Simulation summary

r2SCAN meta-GGA gives trigonal Os6WHf2Sc3 (P-3m1) a resistivity at 300 K of 4.6 μΩ cm.
r2SCAN meta-GGA predicts that cubic Ti4C3O (Pm-3m) has a resistivity at 300 K of 19.9 μΩ cm.
GGA-PBEsol predicts that rhombohedral Ca2N (R-3m) has a resistivity at 300 K of 11.1 μΩ cm.
GGA-PBEsol predicts that rhombohedral Y6Li2N7 (R-3m) has a resistivity at 300 K of 85.0 μΩ cm.